Calculated properties

HSE06-D3(BJ)//r2SCAN+rVV10 predicts that the reaction O-P(NMe2)2* + H2O → O-P(NMe2)(OH)* + HNMe2 (co-reactant's ligand exchange; following O-H* + P(NMe2)3 → O-P(NMe2)2* + HNMe2; the grafted P is bonded to one O of the surface) on OH-terminated α-cristobalite SiO₂(101) with 4.9 OH nm⁻² as single silanols (calculated in a cell of 1.63 square nanometers) (remark: r2SCAN+rVV10 missed its lab check on barriers; a higher saddle may lie on the way; a lower path may exist) has an activation barrier (from the adsorbed state) of 1.82 eV, a transition-state energy (relative to the separated reactants) of 1.05 eV and a reverse barrier (from the adsorbed products) of 1.84 eV.

LAK on r2SCAN geometries predicts that BP:Si (F-43m, N_Si = 6.7×10²⁰ cm⁻³, 1.56% of B sites) (neutral dopants on a regular lattice, r2SCAN cell of the dopant-free crystal, SOC off) (remark: not checked against measurements) has a band velocity relative to the undoped band's (corrected for the array's band folding, at the Fermi surface) of 0.99, a spectral weight kept by the unfolded band (at the Fermi surface) of 97 %, a share of the band on Si (at the Fermi surface) of 2.4 % and a share of the band on the replaced atom before doping (at the Fermi surface) of 0.6 %.

rev-vdW-DF2 gives an ordered monolayer of the amine C6H7N (R-NH2 → RNH2*, R = phenyl) on pristine (0001) facet of Re (5.08 molecules/nm², 2 per cell) (remark: not checked against measurements) a work function of the uncoated surface of 5.28 eV.

HSE predicts that a F atom occupying a N lattice site complexed with an As atom occupying a N lattice site in GaN (total spin moment of 0 μB in the +2 charge state and 1 μB in the +1 charge state, with a metastable structure in the +2 charge state) (remark: one charge is never the lowest (negative U)) has a mass-weighted displacement ΔQ between the charge states (+2/+1) of 4.42 amu^½ Å and a largest displacement of an atom between the charge states (+2/+1) of 0.59 Å.

DD-RSH-CAM predicts that a Ba atom occupying a Ca lattice site in fluorite CaF₂ (remark: a charge may not be stable; the host's gap may be too wide) has a transition level above valence band (-1/-2) of 12.83 eV, a transition level below conduction band (-1/-2) of 0.51 eV, a transition level above valence band (-2/-3) of 12.93 eV and a transition level below conduction band (-2/-3) of 0.41 eV.

TASK on r2SCAN geometries predicts that heavily magnesium-doped InAlP₂ (P-4m2) with 12.5% indium-site substitution (1.4×10²¹ cm⁻³) (chemically ordered alloy, periodic neutral impurities, r2SCAN lattice of the undoped host, spin-orbit coupling neglected) (remark: not checked against measurements) has a shift of the valence band edge on doping (aligned at the host's cores) of 0.059 eV, a spectral weight kept by the valence band edge of 97 %, a share of the valence band edge on Mg of 0.6 %, a shift of the conduction band edge on doping (aligned at the host's cores) of 0.113 eV, a spectral weight kept by the conduction band edge of 99 % and a share of the conduction band edge on Mg of 0.8 %.

r2SCAN+rVV10 predicts that a surface Mg atom (bonded to 5 O; 2.2 Å below the adsorbate-free surface's top heavy atom) beside intact adsorbed Mo(CO)6 on bare, unpassivated (100) MgO (at a coverage of 0.71/nm²) (remark: a bond of the surface opens) has a shortest bond length Mg-O of 2.04 Å and a longest bond length Mg-O of 2.07 Å.

optB86b-vdW on r2SCAN geometries gives Li migration by the vacancy mechanism in HfB2 (P6/mmm) (on Hf's site, paired with a vacancy of Hf) (remark: the same calculation in r2SCAN missed its lab check; may not be converged with the cell's size) an activation energy of diffusion at a fixed vacancy concentration of 5.38 eV.

ωB97M-V//ωB97X-D3(BJ) predicts that the gas-phase dissociation AlMe2(PH3)⁻ (in loosely held pieces) → AlMe(PH3)⁻ + CH3 (remark: not checked against measurements) has a dissociation energy at 0 K of 2.82 eV.

r2SCAN+rVV10 gives Al,Mo-codoped polar orthorhombic HfO₂ (Pca2₁) with 6.25% Al and 3.12% Mo on the cation sites (fully relaxed Hf₂₉Al₂MoO₆₄ supercell, one special quasi-random structure) a density of 10.047 g/cm³ and an effective polar phonon frequency of 298 cm-1.

HSE predicts that a Cu interstitial complexed with an Y atom occupying a Hf lattice site in monoclinic HfO₂ (charge +1, spin 1/2, about C1 symmetry, nucleus: Y with 7 O at 2.16 to 2.34 Å, part of the defect, 3.0 Å from the atom with the most spin) (remark: hardly checked against measurements for such a metal; the isotropic part lacks core polarization) has a principal ⁸⁹Y hyperfine value (smallest in size) of 1.04 MHz, a principal ⁸⁹Y hyperfine value (middle in size) of 1.09 MHz and a principal ⁸⁹Y hyperfine value (largest in size) of 1.21 MHz.

RPBE//rev-vdW-DF2 predicts that CpRu(CO)2(C2H5)(ads) → CpRu(CO)2(CHCH3)(ads) + H(ads) on Ru(101̄5) at a CO precoverage of 8.9 nm⁻² (1.69 nm² of surface per periodic cell) (remark: any barrier to entering the layer is left out; the top lies below the separated reactants or products) has an energy of the transition state relative to the gas-phase reactant of 1.78 eV.

r2SCAN ΔSCF on r2SCAN+rVV10 geometries predicts that a Ti atom (in C6H18N3Ti; bonded to 3 N, and to O of the surface) of the adsorbed product of the step O-H* + Ti(NMe2)4 → O-Ti(NMe2)3* + HNMe2 on Ge(100)-(2×1), with one OH and one H on each dimer, and every OH on the same side of the row (coverage 0.78 per nm²) (remark: not checked against measurements; the product may have lower forms; less sure for a transition metal in a compound) has an initial-state part of the Ti 2p3/2 shift (relative to Ti bonded to 4 N in gaseous Ti(NMe2)4) of 0.95 eV.

r²SCAN predicts that an O atom (bonded to 4 In; 3.95 Å from the defect) at an O vacancy (charge +2; the missing O was bonded to 4 In; nearest metals In at 2.3 Å, In at 2.3 Å, In at 2.5 Å, In at 2.7 Å and Ga at 3.8 Å) in amorphous oxide of In and Ga in the atomic ratio 2:1 (remark: not checked against measurements; a learned potential made the glass; without the cell's charged background, about 0.2 eV higher per unit of positive charge; with the core hole its sign may differ) has an initial-state O 1s binding-energy shift (relative to its element's mean in the defect-free film) of 0.03 eV and an initial-state O 1s binding-energy shift (relative to the same atom without the defect) of -0.16 eV.

CCSD(T)//ωB97X-D3(BJ) gives the gas-phase dissociation NbF4Cl → NbF3Cl + F (remark: not checked against measurements) a bond dissociation energy at 0 K of 5.15 eV.

HSE predicts that a Co atom occupying a Si lattice site in sinoite (Si₂N₂O) (charge -1, spin 2, about C1 symmetry, nucleus: N with 2 Si at 1.68 Å and 1 Co at 1.88 Å, 1.88 Å from the atom with the most spin) has a net p spin on the atom (in its PAW sphere) of 0.125 electrons.

r²SCAN gives an In atom (bonded to 5 O; 3.73 Å from the defect) at an O vacancy holding one H (charge -1; as H on metal; the missing O was bonded to 2 Ga; nearest metals Ga at 1.9 Å, Ga at 2.3 Å, Zn at 2.6 Å, Ga at 2.9 Å and Zn at 3.0 Å) in amorphous multicomponent oxide with In, Ga and Zn cations in a mole ratio of 1:4:1 (remark: not checked against measurements; a learned potential made the glass; metals trap two of the electrons, and in HSE06 such forms are almost never as stable as charge +1; without the cell's charged background, about 0.2 eV higher per unit of positive charge; with the core hole its sign may differ) an initial-state In 1s binding-energy shift (relative to its element's mean in the defect-free film) of -0.32 eV and an initial-state In 1s binding-energy shift (relative to the same atom without the defect) of 0.12 eV.

RPBE//r2SCAN+rVV10 gives the reaction O-H* + InMe2(dmp) → O-InMe(dmp)* + CH4 (first ligand exchange; dmp = 3-dimethylaminopropyl) on OH-terminated amorphous InGaZnO₄ (6.9 OH nm⁻²) (calculated in a cell of 1.16 square nanometers) (remark: r2SCAN+rVV10 missed its lab check on barriers; one patch of a glass that a learned potential made) an activation barrier (from the adsorbed state) of 0.51 eV, a transition-state energy (relative to the separated reactants) of 0.79 eV, a reverse barrier (from the adsorbed products) of 1.78 eV and an overall barrier (largest rise from any state to a later one, desorption included) of 0.79 eV.

DD-r2SCAN predicts that Zn on Ga's site in beta-Ga2O3 (C2/m) (on the Ga site with 4 O neighbours at a mean 1.84 Å, net spin 1 μB at charge 0 and 0 μB at charge -1, in a metastable form at charge -1) (remark: such values missed their lab check) has a relaxation energy (charge 0, from the geometry of charge -1) of 1.23 eV, a Huang Rhys factor (charge 0, from the geometry of charge -1) of 33, an effective phonon energy (charge 0, along the 0/-1 configuration coordinate) of 31 meV, a relaxation energy (charge -1, from the geometry of charge 0) of 1.44 eV, a Huang Rhys factor (charge -1, from the geometry of charge 0) of 35 and an effective phonon energy (charge -1, along the 0/-1 configuration coordinate) of 37 meV.

r2SCAN on HSE06 geometries predicts that an O atom occupying a N lattice site complexed with an O atom occupying a N lattice site in h-BN (P6₃/mmc) (at the measured lattice, charge -1, spin 1/2, about C1 symmetry, nucleus: N with 3 B at 1.40 to 1.45 Å, 2.39 Å from the atom with the most spin) has a net spin on the atom (in its Voronoi cell) of 0.024 electrons.

HSE06 ΔSCF on r2SCAN geometries predicts that an In atom (neighbours O at 2.02, 2.13, 2.14, 2.16 and 2.42 Å; nearest metal Zn at 3.17 Å) in amorphous In-Ga-Zn oxide (In:Ga:Zn = 2:1:2) (defect-free, quenched sample 7) (remark: not checked against measurements; a learned potential made the glass) has a core-level In 3d binding-energy shift (relative to its element's mean in the defect-free film) of 0.18 eV.

r2SCAN+rVV10 on rescaled rev-vdW-DF2 geometries predicts that a δ-Ni₂Si(100) slab with one atom of its terminating Ni plane replaced by Sc (indexed with b < a < c) (remark: the same calculation in rev-vdW-DF2 missed its lab check on pure metals; the clean slab may be magnetic) has a substitution energy (Sc taken from solid Sc, Ni returned to ferromagnetic solid Ni) of -1.05 eV.

LC-ωPBE-D3(BJ)/SMD//B3LYP-D4 predicts that the aqueous cleavage of the Si-C bond of SiF3-C2H5 (a cluster model of a low-k film, as made or after a plasma) by water (3 further explicit waters, in pure water, associative path) (remark: this method missed its lab check; the change with temperature is unreliable) has a log10 of the Eyring rate per bond in s⁻¹ (80 °C, in pure water) of -10.0 and a log10 of the Eyring rate per bond in s⁻¹ (160 °C, in pure water) of -7.3.

harmonic transition-state theory on rev-vdW-DF2 predicts that Ti(CH₃)Cl₃* + SiCl₃* → Ti(CH₃)Cl₂* + SiCl₄* on the Si-terminated C49-TiSi₂(021) surface, Miller indices referred to axes a < c < b (remark: this method missed its lab check on barriers; the surface itself rearranges; the path may rise further; only an estimate, as no saddle converged; further bonds break past the saddle) has a log10 of the backward rate constant in s⁻¹ (300 °C, per site at unit coverages) of 10.4.

r2SCAN+rVV10 predicts that the reaction Zr(NMe2)4 → Zr(NMe2)3* + NMe2* (dissociative adsorption) on bare monoclinic ZrO2(-111) (1.33 nm² cell) (remark: other bonds change too; the saddle covers only a later part of the step; charges from the smooth valence density) has a Bader charge of the reacting O atom at the transition state of -1.35 e and a Bader charge of the reacting N atom at the transition state of -1.26 e.

B3LYP-D4/C-PCM gives the third transition state in the aqueous oxidation of the Ga-As bond of Ga(OH)2(H2O)-AsH2 (a cluster model of GaAs) by H2O2 (4 further explicit waters, etchant at 1 mol/L, multistep oxidation; at this point: Ga-O forms and Ga-As breaks) a magnitude of the imaginary frequency of 91 cm-1.

r2SCAN+rVV10 predicts that the band of the bend of GeH bonded to three Si (2 modes per cell) at the reacting site before the step Cl* + H* → HCl(g) (at two top atoms that face each other across a trough (Ge-Cl and Ge-H)) on otherwise H-covered Si(110) (1.3 nm² cell) has a harmonic wavenumber (intensity-weighted mean) of 582 cm-1 and a harmonic wavenumber with D in place of H of 415 cm-1.

HSE06 on r2SCAN geometries predicts that an O atom (bonded to 3 In; 2.65 Å from the defect) at an O vacancy with one H 3.8 Å away (charge -1; as H on metal; the missing O was bonded to 3 In; the metals nearest to the vacant site are In at 1.8 Å, In at 1.9 Å, In at 2.2 Å, In at 3.5 Å and In at 3.5 Å) in glassy In₂O₃ (remark: such values missed their lab check; a learned potential made the glass; it may ionize in a larger cell; metals trap two of the electrons, and in HSE06 such forms are almost never as stable as charge +1) has a quadrupole coupling C_Q of ¹⁷O of 4.03 MHz.

HSE06-D3(BJ)//r2SCAN+rVV10 gives the etch step ClF3(g) → ClF2 (on 1 O) + F (on 1 Ge) (ClF3 breaking its Cl-F bond) on adsorbate-free rutile GeO₂(110) (computational cell spanning 1.07 nm² in the surface plane) (remark: not checked against measurements; sensitive to the slab's thickness) an adsorption energy before reaction (negative if bound) of -0.79 eV and a reaction energy (from the separated reactants to the product) of -1.87 eV.

RPBE on r2SCAN geometries predicts that vacancy-assisted Li migration in MoN (Pnma) (Mo-site substitution plus Mo vacancy, b < c < a cell convention) (remark: not checked against measurements; the perfect host can distort, which makes this less sure; a structure wasn't relaxed in its final electronic state) has a solute-vacancy binding energy (positive if they attract) of 0.00 eV.

G0W0@ωB97X-D3(BJ)//ωB97X-D3(BJ) gives gaseous OsMe2 (name: dimethylosmium) (remark: not checked against measurements) a binding energy of occupied level 7 (counted from the highest, with levels of like energy grouped) of 10.9 eV, a binding energy of occupied level 8 (counted from the highest, with levels of like energy grouped) of 11.3 eV, a binding energy of occupied level 9 (counted from the highest, with levels of like energy grouped) of 11.6 eV, a binding energy of occupied level 10 (counted from the highest, with levels of like energy grouped) of 14.2 eV, a binding energy of occupied level 11 (counted from the highest, with levels of like energy grouped) of 14.5 eV and a binding energy of occupied level 12 (counted from the highest, with levels of like energy grouped) of 22.1 eV.

rev-vdW-DF2 predicts that tmeda adsorbed on Co/Si-terminated CoSi2(110) (tmeda: tetramethylethylenediamine) has a zero-point energy change on adsorption of 0.12 eV, a net Bader charge on the adsorbate of 0.10 e, a work function change on adsorption (one adsorbate per 1.21 nm²) of -1.48 eV and a highest harmonic wavenumber of the adsorbate of 3041 cm-1.